Relaxed structures from a DFT study of N on O's site near the interface of Al2O3 on Al0.25Ga0.75N(0001)

They can include metastable forms and reference structures, such as a clean host or a free molecule. Learned potentials proposed many of the starting structures, and made any amorphous part.

A periodic cell (Al71Ga56H4N76O78, charge +5), relaxed in HSE06:
285
Lattice="11.4785 0 0 -0.4415 11.47 0 -0.3357 -0.4538 23.5157" pbc="T T T"
N 3.465 0.877 0.011
N 5.547 3.176 0.031
N 2.506 3.997 0.119
N 10.926 4.787 0.13
N 7.809 5.484 0.063
N 0.772 10.073 0.052
N 0.33 1.676 0.2
N 8.694 2.397 0.163
N 4.683 6.283 0.197
N 6.883 8.58 0.189
N 6.508 0.157 0.32
N 1.709 7.074 0.287
N 10.005 7.842 0.325
N 3.918 9.32 0.259
N 9.093 10.91 0.319
Al 5.148 1.449 0.722
Ga 2.155 2.173 0.716
Ga 7.317 3.712 0.686
Ga 10.449 2.997 0.754
Ga 4.293 4.463 0.766
Ga 1.198 5.253 0.812
Ga 9.54 5.999 0.806
Ga 6.507 6.76 0.778
Ga 0.323 8.34 0.85
Ga 2.535 10.616 0.757
Ga 10.929 11.332 0.798
Al 8.256 0.709 0.876
Al 3.458 7.566 0.852
Ga 8.63 9.091 0.894
Al 5.636 9.832 0.863
N 5.151 1.384 2.668
N 2.132 2.159 2.693
N 10.494 2.961 2.708
N 7.374 3.716 2.683
N 4.296 4.481 2.722
N 6.505 6.782 2.732
N 3.384 7.544 2.739
N 5.64 9.873 2.749
N 2.53 10.653 2.715
N 10.932 11.359 2.742
N 8.226 0.668 2.756
N 1.222 5.291 2.762
N 9.592 6.004 2.76
N 0.373 8.294 2.792
N 8.704 9.076 2.811
Al 6.486 0.167 3.331
Al 3.424 0.915 3.33
Ga 8.719 2.456 3.35
Ga 5.617 3.172 3.318
Ga 2.532 3.954 3.345
Ga 3.851 9.35 3.347
Ga 0.352 1.68 3.352
Ga 10.936 4.731 3.384
Ga 7.816 5.486 3.359
Ga 4.737 6.267 3.358
Al 1.668 7.031 3.381
Ga 10.055 7.796 3.384
Ga 6.937 8.563 3.404
Ga 0.793 10.101 3.394
Ga 9.152 10.875 3.386
N 6.511 0.164 5.23
N 3.391 0.885 5.245
N 0.304 1.707 5.306
N 8.772 2.464 5.301
N 5.634 3.202 5.27
N 2.535 3.963 5.294
N 10.921 4.695 5.338
N 7.806 5.531 5.307
N 4.785 6.299 5.312
N 1.656 7.021 5.279
N 10.029 7.824 5.332
N 3.828 9.369 5.296
N 0.813 10.109 5.337
N 9.165 10.824 5.335
N 6.98 8.547 5.351
Ga 8.274 0.671 5.907
Ga 5.16 1.416 5.883
Ga 2.085 2.181 5.944
Al 10.493 2.948 5.946
Ga 7.405 3.727 5.913
Ga 4.306 4.499 5.896
Ga 9.594 6.021 5.926
Al 6.519 6.798 5.915
Ga 3.414 7.571 5.922
Ga 0.336 8.316 5.944
Al 8.72 9.075 5.932
Ga 5.62 9.856 5.903
Al 2.537 10.62 5.917
Ga 11.376 -0.093 5.956
Ga 1.211 5.248 5.958
N 5.166 1.428 7.825
N 4.271 4.477 7.837
N 6.534 6.789 7.804
N 8.752 9.08 7.831
N 5.59 9.854 7.848
N 2.566 10.588 7.813
N -0.054 -0.068 7.909
N 8.293 0.689 7.855
N 2.065 2.214 7.92
N 10.503 2.891 7.852
N 7.447 3.69 7.858
N 1.25 5.212 7.929
N 9.62 6.001 7.863
N 3.429 7.599 7.876
N 0.353 8.294 7.891
Al 8.755 2.428 8.446
Ga 5.644 3.21 8.415
Ga 4.762 6.277 8.414
Ga 6.963 8.598 8.443
Ga 6.516 0.175 8.461
Ga 3.409 0.899 8.482
Al 0.336 1.674 8.528
Al 2.569 3.956 8.482
Ga 10.908 4.7 8.504
Ga 7.849 5.508 8.472
Ga 1.679 7.027 8.526
Ga 10.065 7.778 8.511
Al 3.859 9.362 8.451
Ga 0.812 10.076 8.527
Ga 9.198 10.874 8.485
N 8.781 2.437 10.326
N 5.639 3.242 10.347
N 4.774 6.256 10.345
N 3.864 9.402 10.347
N 6.488 0.19 10.405
N 2.65 3.97 10.408
N 7.826 5.531 10.428
N 6.934 8.679 10.391
N 9.223 10.871 10.428
N 3.401 0.866 10.452
N 0.322 1.671 10.482
N 10.871 4.679 10.469
N 1.705 6.997 10.524
N 10.073 7.75 10.461
N 0.854 10.027 10.489
Ga 7.436 3.7 10.9
Al 4.41 4.512 10.93
Ga 1.214 5.168 10.934
Ga 3.51 7.6 10.935
Al 5.594 9.929 10.947
Ga 5.165 1.481 10.973
Ga 2.118 2.189 10.997
Al 10.452 2.906 11.018
Ga 6.511 6.851 10.955
Ga 8.753 9.103 10.976
Ga -0.055 -0.19 11.142
Ga 8.284 0.667 11.051
Al 2.558 10.582 11.076
Ga 9.558 6.002 11.167
Ga 0.35 8.247 11.154
H 8.258 0.626 12.592
O 7.442 3.423 12.749
O 4.816 4.674 12.702
O 5.324 10.029 12.704
O 4.876 1.95 12.815
O 10.427 2.903 12.847
O 0.963 4.918 12.782
O 6.571 7.305 12.769
O 4.01 7.556 12.758
O 9.036 8.973 12.813
O 2.569 10.745 12.872
O 1.994 2.338 12.964
O 9.071 6.151 13.046
O -0.26 10.753 12.966
O 0.25 7.883 13.067
Al 0.588 3.325 13.542
Al 8.146 7.661 13.549
Al 5.816 3.331 13.608
Al 4.158 6.034 13.575
Al 5.386 8.48 13.584
Al 8.817 2.931 13.827
Al 0.895 6.368 13.806
Al 3.471 2.081 13.921
Al 10.551 9.234 13.889
Al 4.119 10.822 13.854
Al 1.155 11.145 14.11
O 2.567 6.081 14.458
O 8.783 1.313 14.603
O 5.647 0.389 14.824
Al 9.416 5.888 14.812
O 6.871 8.525 14.776
O 3.242 0.583 14.904
O 4.34 3.348 14.87
O 4.252 9.293 14.866
O 6.956 2.964 15.048
O -0.222 5.814 14.998
O 0.53 0.784 15.078
O 9.379 4.068 15.107
O 4.987 6.422 15.127
O 9.426 7.717 15.052
O 0.693 9.698 15.115
O 9.479 10.226 15.083
Al 10.232 0.463 15.217
O 0.663 3.317 15.289
Al 7.161 1.064 15.421
O 7.592 5.831 15.585
Al 8.033 9.512 15.823
Al 3.436 6.175 15.984
Al 10.964 4.451 16.121
Al 6.534 7.202 16.054
Al 4.612 0.769 16.336
Al 7.509 4.161 16.278
O 7.29 10.985 16.409
N 2.712 7.858 16.525
Al 0.57 1.923 16.566
Al 4.459 3.676 16.629
O 1.503 7.799 16.594
Al 4.166 9.183 16.594
O 10.339 1.293 16.753
Al 0.569 9.475 16.816
O 6.236 1.402 16.989
O 9.864 5.78 16.99
O 7.849 8.168 17.025
Al 9.496 7.51 17.061
O 3.806 2.154 17.157
O 3.294 4.954 17.175
O 5.238 7.883 17.196
O 5.969 4.364 17.277
O 4 10.74 17.321
O 10.531 8.909 17.387
O -0.172 3.429 17.535
O 8.576 3.726 17.652
Al 7.179 0.301 17.923
O 1.487 1.302 18.004
Al 9.629 2.354 17.962
O 1.51 9.824 18.272
O 8.494 1.125 18.642
Al 9.078 5.233 18.64
Al 3.235 2.214 18.836
O 9.656 7.189 18.989
Al 5.022 7.586 18.968
Al 1.486 -0.08 19.143
Al 5.853 4.54 19.122
O 3.667 8.745 19.119
O 5.869 10.76 19.09
O 2.08 3.593 19.18
Al 2.873 5.213 19.219
O 4.581 5.916 19.223
O 1.599 6.562 19.18
Al 10.152 9.201 19.162
O -0.667 10.909 19.237
Al 0.264 3.382 19.344
O 8.602 10.083 19.28
Al 4.071 10.604 19.256
O 3.35 0.511 19.498
O 10.565 2.066 19.475
O 4.743 3.176 19.514
O 10.64 4.864 19.515
Al 1.893 8.37 19.503
Al 9.821 0.406 19.6
O 7.51 5.108 19.579
Al -0.229 6.591 19.756
O 6.443 8.052 19.798
Al 7.032 9.655 19.775
O 0.12 8.434 19.958
O 1.572 -0.381 21.027
O 2.984 5.066 21.138
O 6.686 2.023 21.217
O 0.526 3.538 21.216
O 3.956 10.495 21.173
O 9.258 0.545 21.312
O 2.043 8.546 21.312
O 3.368 2.204 21.42
Al 5.185 2.842 21.422
O 5.739 4.688 21.363
O 8.911 3.773 21.479
Al 7.553 5.037 21.528
O 10.788 6.29 21.491
O 9.964 9.181 21.548
O 7.166 9.683 21.534
Al 3.155 0.366 21.557
O 7.962 6.836 21.603
O 4.773 7.548 21.553
Al 0.467 9.495 21.635
Al 10.569 4.458 21.736
Al 8.298 2.048 21.782
Al 2.211 3.563 21.752
Al 6.579 7.988 21.764
Al 4.413 5.809 21.851
Al 3.637 8.905 21.924
Al 9.57 7.45 22.017
Al 8.7 10.396 22.015
H -0.021 1.204 22.696
H 6.209 -0.327 22.812
H 1.343 6.639 22.783

A periodic cell (Al71Ga56H4N75O79), relaxed in r2SCAN:
285
Lattice="11.4785 0 0 -0.4415 11.47 0 -0.3357 -0.4538 23.5157" pbc="T T T"
N 3.47 0.876 0.008
N 5.555 3.167 0.03
N 2.513 3.995 0.114
N 10.926 4.781 0.114
N 7.814 5.479 0.063
N 0.788 10.071 0.052
N 0.338 1.67 0.193
N 8.703 2.387 0.154
N 4.684 6.275 0.203
N 6.898 8.578 0.187
N 3.925 9.313 0.238
N 6.517 0.153 0.313
N 1.714 7.07 0.28
N 10.014 7.83 0.342
N 9.094 10.909 0.34
Al 5.154 1.446 0.722
Ga 2.164 2.171 0.716
Ga 7.327 3.705 0.689
Ga 10.458 2.993 0.75
Ga 4.301 4.451 0.77
Ga 1.199 5.244 0.803
Ga 9.547 5.984 0.811
Ga 6.515 6.751 0.781
Al 3.464 7.564 0.845
Ga 2.549 10.611 0.751
Ga 10.944 11.324 0.8
Al 8.264 0.708 0.884
Ga 0.334 8.341 0.854
Ga 8.642 9.081 0.909
Al 5.641 9.825 0.852
N 5.157 1.387 2.667
N 2.14 2.164 2.694
N 10.503 2.962 2.703
N 7.382 3.719 2.686
N 4.301 4.483 2.727
N 6.507 6.79 2.735
N 3.384 7.553 2.732
N 5.644 9.886 2.741
N 2.539 10.662 2.715
N 10.938 11.364 2.745
N 8.226 0.677 2.761
N 1.226 5.297 2.756
N 9.596 6.003 2.764
N 0.38 8.299 2.794
N 8.709 9.084 2.822
Al 6.488 0.177 3.337
Al 3.43 0.926 3.333
Ga 5.624 3.186 3.321
Ga 2.534 3.97 3.344
Ga 3.855 9.359 3.347
Ga 0.355 1.691 3.352
Ga 8.723 2.469 3.352
Ga 10.938 4.739 3.38
Ga 7.817 5.495 3.359
Ga 4.737 6.277 3.354
Al 1.67 7.038 3.375
Ga 10.056 7.798 3.382
Ga 6.935 8.574 3.405
Ga 0.797 10.109 3.395
Ga 9.153 10.886 3.39
N 6.516 0.177 5.238
N 3.4 0.895 5.252
N 0.312 1.721 5.312
N 8.782 2.475 5.31
N 5.64 3.213 5.279
N 2.541 3.976 5.296
N 10.927 4.704 5.339
N 7.808 5.543 5.312
N 4.791 6.312 5.311
N 1.663 7.034 5.272
N 10.033 7.835 5.333
N 3.835 9.386 5.298
N 0.824 10.125 5.341
N 9.172 10.838 5.343
N 6.985 8.56 5.355
Ga 8.283 0.679 5.919
Ga 5.172 1.428 5.901
Ga 2.097 2.194 5.948
Al 10.504 2.958 5.947
Ga 7.413 3.731 5.913
Ga 4.316 4.505 5.895
Ga 9.606 6.022 5.921
Al 6.528 6.805 5.908
Ga 3.426 7.58 5.918
Ga 0.347 8.325 5.936
Al 8.735 9.085 5.926
Ga 5.629 9.867 5.911
Al 2.549 10.632 5.926
Ga 11.39 -0.083 5.96
Ga 1.222 5.255 5.953
N 4.277 4.5 7.839
N 6.541 6.811 7.795
N 8.766 9.102 7.822
N 2.574 10.612 7.828
N -0.045 -0.045 7.92
N 8.294 0.711 7.878
N 5.166 1.45 7.852
N 2.068 2.24 7.929
N 10.508 2.91 7.858
N 7.448 3.701 7.865
N 1.262 5.234 7.926
N 9.63 6.013 7.864
N 3.442 7.628 7.871
N 0.359 8.319 7.884
N 5.592 9.879 7.858
Ga 5.641 3.24 8.438
Ga 4.768 6.305 8.418
Ga 6.974 8.623 8.432
Ga 6.512 0.196 8.492
Ga 3.402 0.929 8.511
Al 0.341 1.697 8.542
Al 8.759 2.453 8.459
Al 2.578 3.985 8.495
Ga 10.927 4.724 8.513
Ga 7.849 5.525 8.459
Ga 1.689 7.058 8.517
Ga 10.072 7.796 8.503
Al 3.866 9.384 8.473
Ga 0.817 10.095 8.544
Ga 9.205 10.892 8.493
N 8.791 2.473 10.343
N 4.789 6.289 10.34
N 5.631 3.275 10.377
N 2.667 4.008 10.411
N 7.828 5.541 10.405
N 10.085 7.764 10.45
N 6.962 8.709 10.364
N 3.876 9.428 10.372
N 9.234 10.901 10.44
N 6.479 0.212 10.451
N 3.379 0.905 10.484
N 0.32 1.699 10.492
N 10.903 4.703 10.484
N 1.718 7.05 10.484
N 0.866 10.049 10.512
Ga 7.432 3.725 10.924
Ga 5.144 1.517 11.014
Al 10.468 2.94 11.045
Al 4.412 4.567 10.985
Ga 1.255 5.241 10.964
Ga 6.53 6.877 10.951
Ga 3.516 7.611 10.983
Ga 8.776 9.12 10.98
Al 5.62 9.917 10.983
Ga 8.294 0.693 11.059
Ga 2.099 2.254 11.065
Ga 9.563 6.01 11.145
Al 2.571 10.61 11.116
Ga -0.036 -0.162 11.174
Ga 0.361 8.25 11.178
H 8.299 0.703 12.594
O 4.822 4.751 12.743
O 6.648 7.381 12.711
O 5.39 9.928 12.728
O 4.789 2.018 12.842
O 7.405 3.401 12.775
O 1.142 5.112 12.78
O 3.944 7.499 12.779
O 9.13 9.001 12.804
O 10.408 2.986 12.868
O 2.637 10.802 12.913
O 1.904 2.487 12.99
O 8.97 6.102 12.963
O -0.207 10.799 12.986
O 0.241 7.898 13.075
Al 8.206 7.705 13.528
Al 5.748 3.377 13.63
Al 0.52 3.646 13.63
Al 5.38 8.312 13.698
Al 8.795 2.834 13.796
Al 4.093 6.035 13.768
Al 4.218 10.745 13.824
Al 10.663 9.258 13.904
Al 3.362 2.171 13.957
Al 0.827 6.481 14.071
Al 1.193 11.167 14.212
O 8.735 1.248 14.631
O -0.42 5.264 14.554
O 2.558 6.02 14.611
Al 9.296 5.712 14.692
O 5.578 0.419 14.822
O 7.011 8.57 14.754
O 4.221 3.493 14.852
O 5.198 6.768 14.905
O 4.302 9.322 14.867
O 3.125 0.72 14.994
O 9.536 7.529 14.959
O 0.471 0.736 15.132
O 6.809 2.911 15.073
O 0.781 9.649 15.069
O 9.507 10.16 15.115
O 9.191 3.902 15.176
Al 10.201 0.407 15.28
Al 7.091 1.06 15.447
O 0.712 3.262 15.37
O 7.583 5.775 15.591
O 0.724 7.039 15.936
Al 8.043 9.526 15.866
Al 6.575 7.225 16.013
Al 10.883 4.337 16.107
Al 7.444 4.106 16.273
Al 2.372 6.452 16.294
Al 4.531 0.787 16.357
O 7.284 10.99 16.432
Al 0.56 1.858 16.586
Al 4.256 3.89 16.586
Al 0.962 8.798 16.606
Al 4.127 9.077 16.568
O 10.288 1.265 16.801
O 2.711 8.092 16.818
O 9.921 5.674 16.908
Al 9.69 7.44 16.851
O 6.185 1.365 17.035
O 8.024 8.126 16.974
O 3.796 2.279 17.149
O 5.858 4.409 17.241
O 3.073 5.117 17.239
O 5.398 7.975 17.225
O 10.753 8.782 17.291
O 4.004 10.699 17.312
O -0.234 3.375 17.567
O 8.5 3.708 17.695
Al 7.148 0.275 17.948
O 1.514 1.304 18.021
Al 9.583 2.345 18.003
O 1.526 9.724 18.291
Al 9.081 5.267 18.607
O 8.464 1.091 18.686
Al 3.236 2.208 18.83
O 9.687 7.09 18.906
Al 5.054 7.574 18.921
Al 10.266 9.21 18.946
Al 1.521 -0.167 19.05
Al 5.836 4.538 19.082
O 5.902 10.695 19.113
O 2.074 3.582 19.211
Al 2.847 5.231 19.198
O 4.577 5.909 19.233
O 1.565 6.552 19.179
O 8.666 10.007 19.216
Al 4.089 10.559 19.234
O -0.647 10.915 19.175
O 3.745 8.727 19.284
Al 0.253 3.343 19.356
O 3.389 0.494 19.472
O 10.537 2.039 19.513
O 4.761 3.162 19.539
O 10.625 4.821 19.55
Al 1.917 8.367 19.459
Al 9.832 0.36 19.59
O 7.49 5.112 19.573
Al -0.244 6.584 19.746
Al 7.098 9.571 19.73
O 6.476 7.98 19.812
O 0.082 8.424 19.964
O 1.577 -0.402 20.998
O 2.974 5.072 21.144
O 6.689 1.981 21.22
O 0.52 3.5 21.232
O 3.967 10.513 21.204
O 9.267 0.504 21.308
O 2.03 8.517 21.306
O 3.365 2.192 21.416
Al 5.194 2.827 21.418
O 5.741 4.673 21.392
Al 3.152 0.353 21.54
O 8.899 3.751 21.472
Al 7.552 5.028 21.518
O 10.8 6.282 21.495
O 7.212 9.649 21.501
O 7.993 6.818 21.611
O 4.799 7.529 21.594
O 9.991 9.176 21.641
Al 0.456 9.474 21.612
Al 2.212 3.555 21.746
Al 10.563 4.447 21.711
Al 8.307 2.019 21.775
Al 6.596 7.966 21.758
Al 4.416 5.799 21.856
Al 3.64 8.892 21.88
Al 9.594 7.448 22.035
Al 8.72 10.371 22.04
H -0.004 1.198 22.687
H 6.209 -0.32 22.803
H 1.345 6.641 22.775
